Calculations on a defect pair of the O vacancy and a Si-for-Hf substitution in ferroelectric orthorhombic hafnium oxide (charge -1, spin 1/2, on the O site with 3 Hf at a mean 2.10 Å, about C1 symmetry, nucleus: O with 3 Hf at 2.08 to 2.12 Å, 2.73 Å from the atom with the most spin) with HSE (remark: the electron may be partly the host's own) yield a local p-channel spin population (PAW-sphere projection) of 0.016 electrons.

With HSE, we obtain for a defect pair of a Ta-for-Zr substitution and a Ca-for-Zr substitution in baddeleyite (zirconia) (charge 0, spin 1/2, about C1 symmetry, nucleus: O with 2 Zr at 2.13 to 2.22 Å and 1 Ca at 2.28 Å, with the most spin) (remark: this charge is never the stable one) a local p-channel spin population (PAW-sphere projection) of 0.674 electrons.

Calculations on a defect pair of a Zn-for-Ga substitution and a C-for-O substitution in monoclinic gallium oxide (charge 0, spin 1/2, on the Ga site with 4 O at a mean 1.84 Å and the O site with 3 Ga at a mean 1.87 Å, about C1 symmetry, nucleus: O with 1 C at 1.46 Å and 2 Ga at 2.00 Å, 1.46 Å from the atom with the most spin) with HSE yield a local p-channel spin population (PAW-sphere projection) of 0.038 electrons.